Calculated properties

Q: What does PBEsol on HSE06 geometries give for a gold substitutional complexed with an indium substitutional in silicon (charge -1, spin 1/2, about Cs symmetry, nucleus: Si with 4 Si at 2.32 to 2.36 Å, 4.7 Å from the atom with the most spin, mean of 2 alike) (remark: the isotropic part lacks core polarization)?
A: The ²⁹Si isotropic hyperfine coupling constant is -14.5 MHz and the anisotropic ²⁹Si hyperfine constant b (A∥ = a + 2b) is -2.23 MHz.

Q: What does DFT-HSE06 give for a magnesium atom occupying a silicon lattice site complexed with a carbon interstitial in 4H-silicon carbide (4H polytype, charge -1, spin 1/2, on the quasi-cubic site of Si, about Cs symmetry, nucleus: Si with 4 C at 1.82 to 1.91 Å, 3.28 Å from the atom with the most spin, mean of 2 alike) (remark: rough, as it's sensitive to the k-mesh; the isotropic part lacks core polarization)?
A: The ²⁹Si isotropic hyperfine coupling constant is -11.2 MHz and the anisotropic ²⁹Si hyperfine constant b (A∥ = a + 2b) is -0.16 MHz.

Task: estimate the PBEsol on HSE06 geometries result for a hafnium atom occupying a silicon lattice site complexed with a hafnium atom occupying a silicon lattice site in alpha-quartz silica (space group P3_221) (charge +1, spin 1/2, about C1 symmetry, nucleus: Si with 4 O at 1.59 to 1.63 Å, 3.53 Å from the atom with the most spin) (remark: the isotropic part lacks core polarization).
Answer: ²⁹Si isotropic hyperfine coupling constant 5.74 MHz and anisotropic ²⁹Si hyperfine constant b (A∥ = a + 2b) -0.53 MHz

Task: estimate the DFT-HSE06 result for a lanthanum atom occupying a hafnium lattice site complexed with a vacant oxygen site in zircon-type hafnium silicate (charge 0, spin 1/2, about Cs symmetry, nucleus: Si with 3 O at 1.61 to 1.62 Å, with the most spin) (remark: this charge is never the stable one; the isotropic part lacks core polarization).
Answer: ²⁹Si isotropic hyperfine coupling constant -543 MHz and anisotropic ²⁹Si hyperfine constant b (A∥ = a + 2b) -43.8 MHz